First-principles data

With harmonic transition-state theory on RPBE//rev-vdW-DF2, we obtain for the dissociation of adsorbed CH2NH2 into adsorbed CHNH2 and H on Ir(111) a log10 of the forward rate coefficient in s⁻¹ at 200 °C of 7.5, a log10 of the forward rate coefficient in s⁻¹ at 300 °C of 8.4, a log10 of the forward rate coefficient in s⁻¹ at 400 °C of 9.1 and a log10 of the reverse reaction rate per site in s⁻¹ at unit coverages and 300 °C of 7.1. Calculations on the dissociation of adsorbed SiHOH into adsorbed SiOH and H on W(110) with optB88-vdW//rev-vdW-DF2 (remark: not checked against measurements) yield an energy change of the surface reaction, each species adsorbed on its own of -0.40 eV. Calculations on a Ga atom (bonded to 4 O; 2.96 Å from the defect) at an O vacancy holding one H (charge -1; as H on metal; the missing O was bonded to 3 In and 1 Ga; nearest metals In at 1.6 Å, In at 1.8 Å, In at 2.2 Å, Zn at 3.5 Å and Ga at 3.6 Å) in amorphous InGaZnO4 with DFT-r2SCAN (remark: such values missed their lab check; a learned potential made the glass; metals trap two of the electrons, and in HSE06 such forms are almost never as stable as charge +1) yield a ⁷¹Ga quadrupolar coupling constant C_Q of 21.1 MHz and an electric field gradient asymmetry parameter of 0.44. With RPBE//r2SCAN+rVV10, we obtain for the reaction O-H* + SiH(NMe2)3 → O-SiH(NMe2)2* + HNMe2 (first ligand exchange) on hydroxylated bixbyite In2O3(111) with 3.4 bridging OH/nm² (1.78 nm² surface cell) (remark: not checked against measurements) an E_ads before reaction (negative = bound) of 0.57 eV, a reaction energy ΔE, separated reactants → separated products of -0.29 eV, a reaction energy at the most stable site found, from separated reactants to separated products of -0.45 eV, a pre-desorption reaction energy, from separated reactants to adsorbed products of -0.09 eV and an E_des of the gaseous product of -0.19 eV.